Calculated properties

r2SCAN+rVV10 gives TiO2-ended tetragonal SrTiO3(001) after HCl adsorption at 2.5 per nm² on the bare surface (1.21 nm² supercell) a mean net atomic charge (Bader) before modification, surface O that gains 1 added H neighbours of -1.25 e, a mean QTAIM (Bader) atomic charge of surface O in the modified surface, 1 added H attached of -1.30 e, a mean length of the intact back bonds to Sr, Ti before the modification (surface O bonded to 1 H of the added atoms) of 2.312 Å and a mean length of the intact back bonds to Sr, Ti after the modification (surface O bonded to 1 H of the added atoms) of 2.558 Å.